{"formula": "NdBr3", "sg": "Cmcm, orthorhombic", "case": "ultrathin sheet, 2-layer-thick film", "xc": "rVV10+SOC", "ionization energy [eV]": 6.65}